HSE run on rhombohedral TlErSe2 in R-3m (remark: without spin-orbit coupling) finished: assured electron complexity factor (HSE06) = 5.3, assured HSE06 electron DOS effective mass = 2.41 mₑ, min[E_CB2(k) − E_CB1(k)] for k near the CBM (HSE06, up to 5 eV) = 0.10 eV
AMSET without the carriers' screening of phonons (r²SCAN's bands fitted to HSE06's, with spin-orbit coupling) run on monoclinic LiCuAsP3 in P2_1, temperature: 600, bands: hse06, carriers: holes, doping: 19 finished: hole mobility at 600 K (AMSET) = 103 cm2/V·s, AMSET hole mobility along the second-best axis at 600 K = 127 cm2/V·s, ratio of POP to total scattering rate for holes in the pristine crystal at T = 600 K = 65 %, intrinsic hole–polar-phonon scattering rate at 600 K = 16.6 per ps, hole drift mobility μ computed using AMSET at a carrier density of 10¹⁹ cm⁻³ and 600 K = 58 cm2/V·s, AMSET electrical conductivity at 600 K for a hole concentration of 10¹⁹ cm⁻³ = 94 S/cm